Computed values

formula, symmetry, case, theory, remark, result
cubic PtPdSi, F4̄3m, +3% [001] uniaxial strain, rev-vdW-DF2, "doubtful: differences from other cells or methods may come from unequal k-meshes, smearings or other settings; without LO-TO splitting", top optical phonon 330 cm⁻¹
orthorhombic CsRbPdIBr₅, Imm2, -, r2SCAN, doubtful, mean electron mass 0.49 electron masses